Computed values

When Bi2NiMnO6 (space group P21/c) (u: 7.0, double counting: following, bands: pbesol, kelvin: 600, wavelength: 633) is calculated with PBEsol+DMFT at 600 K with U = 7 eV and no U on the anions, the paramagnetic gap from the DMFT optics calculation is 1.6 eV, the reflectance at a wavelength of 633 nm from dynamical mean-field theory is 31 %, the DMFT absorption coefficient at 633 nm is 4.6 per μm, the photon energy at which an insulator's DMFT absorption coefficient reaches 5 μm⁻¹ is 2.0 eV and the solar absorptance α$_{s}$ of the 200 nm insulating film (DMFT) is 41 %.
When nickel iron aluminum telluride (NiFe$_{2}$Al$_{2}$Te$_{3}$) (space group P$\bar{3}$m1) (double counting: fixed, bands: r2scan, kelvin: 600, wavelength: 5000) is calculated with r²SCAN+DMFT at 600 K with no U on the anions and a fixed double counting, the paramagnetic gap from the DMFT optics calculation is 0.0 eV, the reflectance at a wavelength of 5000 nm from dynamical mean-field theory is 70 %, the DMFT absorption coefficient at 5000 nm is 16.1 per μm, the optical spectral weight ratio SW_DMFT/SW_band (0.5 eV cutoff) is 65 %, the DMFT solar absorptance of a flat surface is 65 % and the light transmittance τ$_{v}$ (metal film, thickness 10 nm, DMFT) is 50 %.
We ran r²SCAN+DMFT at 600 K with no U on the anions on magnesium titanium nitride (Mg$_{3}$Ti$_{4}$N$_{7}$) (space group R3) (double counting: following, bands: r2scan, kelvin: 600, wavelength: 5000) and found that its paramagnetic gap from the DMFT optics calculation is 0.0 eV, its reflectance at a wavelength of 5000 nm from dynamical mean-field theory is 89 %, its DMFT absorption coefficient at 5000 nm is 26.9 per μm, its optical spectral weight ratio SW_DMFT/SW_band (0.5 eV cutoff) is 93 %, its DMFT solar absorptance of a flat surface is 70 % and its light transmittance τ$_{v}$ (metal film, thickness 10 nm, DMFT) is 62 %.
When Fe5AlS8 (space group F-43m) (double counting: fixed, bands: r2scan, kelvin: 600, wavelength: 5000) is calculated with r²SCAN+DMFT at 600 K with no U on the anions and a fixed double counting, the paramagnetic gap from the DMFT optics calculation is 0.0 eV, the reflectance at a wavelength of 5000 nm from dynamical mean-field theory is 76 %, the DMFT absorption coefficient at 5000 nm is 17.9 per μm, the optical spectral weight ratio SW_DMFT/SW_band (0.5 eV cutoff) is 87 %, the DMFT solar absorptance of a flat surface is 61 % and the light transmittance τ$_{v}$ (metal film, thickness 10 nm, DMFT) is 45 %.
We ran r²SCAN+DMFT at 600 K with a fixed double counting on iron nickel boride (FeNiB$_{2}$) (space group P2$_{1}$/m) (double counting: fixed, bands: r2scan, kelvin: 600, wavelength: 5000) and found that its paramagnetic gap from the DMFT optics calculation is 0.0 eV, its reflectance at a wavelength of 5000 nm from dynamical mean-field theory is 79 %, its DMFT absorption coefficient at 5000 nm is 20.6 per μm, its optical spectral weight ratio SW_DMFT/SW_band (0.5 eV cutoff) is 98 %, its DMFT solar absorptance of a flat surface is 45 % and its light transmittance τ$_{v}$ (metal film, thickness 10 nm, DMFT) is 26 %.
When strontium ruthenium oxide (Sr$_{7}$Ru$_{3}$O$_{13}$) (space group P4/mmm) (double counting: following, bands: r2scan, kelvin: 600, wavelength: 633) is calculated with r²SCAN+DMFT at 600 K with no U on the anions, the paramagnetic gap from the DMFT optics calculation is 0.0 eV, the reflectance at a wavelength of 633 nm from dynamical mean-field theory is 12 % and the DMFT luminous transmittance of a 10 nm thick film is 82 %.
When strontium titanium oxide (Sr$_{4}$Ti$_{4}$O$_{11}$) (space group P4/mmm) (double counting: following, bands: r2scan, kelvin: 600, wavelength: 633) is calculated with r²SCAN+DMFT at 600 K with no U on the anions, the paramagnetic gap from the DMFT optics calculation is 0.0 eV, the reflectance at a wavelength of 633 nm from dynamical mean-field theory is 8 %, the DMFT absorption coefficient at 633 nm is 3.2 per μm, the optical spectral weight ratio SW_DMFT/SW_band (0.5 eV cutoff) is 80 %, the DMFT solar absorptance of a flat metal surface is 78 % and the DMFT luminous transmittance of a 10 nm thick film is 94 %.
We ran r²SCAN+DMFT at 600 K with no U on the anions and a fixed double counting on Mn2SbTe (space group P-6m2) (double counting: fixed, bands: r2scan, kelvin: 600, wavelength: 5000) and found that its paramagnetic gap from the DMFT optics calculation is 0.0 eV, its reflectance at a wavelength of 5000 nm from dynamical mean-field theory is 79 %, its DMFT absorption coefficient at 5000 nm is 21.0 per μm, its optical spectral weight ratio SW_DMFT/SW_band (0.5 eV cutoff) is 73 %, its DMFT solar absorptance of a flat surface is 44 % and its light transmittance τ$_{v}$ (metal film, thickness 10 nm, DMFT) is 31 %.
When Ti$_{2}$N$_{2}$F (space group I4/mmm) (double counting: fixed, bands: r2scan, kelvin: 600, wavelength: 633) is calculated with r²SCAN+DMFT at 600 K with no U on the anions and a fixed double counting, the paramagnetic gap from the DMFT optics calculation is 0.0 eV, the reflectance at a wavelength of 633 nm from dynamical mean-field theory is 18 %, the DMFT absorption coefficient at 633 nm is 18.3 per μm, the optical spectral weight ratio SW_DMFT/SW_band (0.5 eV cutoff) is 89 %, the DMFT solar absorptance of a flat metal surface is 64 % and the light transmittance τ$_{v}$ (metal film, thickness 10 nm, DMFT) is 74 %.
We ran r²SCAN+DMFT at 600 K with no U on the anions on titanium vanadium oxide (TiVO$_{4}$) (space group Cmmm) (double counting: following, bands: r2scan, kelvin: 600, wavelength: 5000) and found that its paramagnetic gap from the DMFT optics calculation is 0.0 eV, its reflectance at a wavelength of 5000 nm from dynamical mean-field theory is 85 %, its DMFT absorption coefficient at 5000 nm is 19.6 per μm, its optical spectral weight ratio SW_DMFT/SW_band (0.5 eV cutoff) is 54 %, its DMFT solar absorptance of a flat metal surface is 77 % and its light transmittance τ$_{v}$ (metal film, thickness 10 nm, DMFT) is 76 %.
When manganese chromium oxide (Mn$_{2}$CrO$_{6}$) (space group P4$_{2}$/mnm) (double counting: following, bands: pbesol, kelvin: 600, wavelength: 633) is calculated with PBEsol+DMFT at 600 K with a U on the anions (remark: as a metal, which may be false), the paramagnetic gap from the DMFT optics calculation is 0.0 eV, the reflectance at a wavelength of 633 nm from dynamical mean-field theory is 25 %, the DMFT absorption coefficient at 633 nm is 11.2 per μm, the optical spectral weight ratio SW_DMFT/SW_band (0.5 eV cutoff) is 3 %, the DMFT solar absorptance of a flat metal surface is 76 % and the light transmittance τ$_{v}$ (metal film, thickness 10 nm, DMFT) is 62 %.
We ran r²SCAN+DMFT at 600 K with no U on the anions on spinel LiNi$_{2}$O$_{4}$ (double counting: following, bands: r2scan, kelvin: 600, wavelength: 5000) and found that its paramagnetic gap from the DMFT optics calculation is 0.0 eV, its reflectance at a wavelength of 5000 nm from dynamical mean-field theory is 88 %, its DMFT absorption coefficient at 5000 nm is 24.4 per μm, its optical spectral weight ratio SW_DMFT/SW_band (0.5 eV cutoff) is 81 %, its DMFT solar absorptance of a flat surface is 66 % and its light transmittance τ$_{v}$ (metal film, thickness 10 nm, DMFT) is 38 %.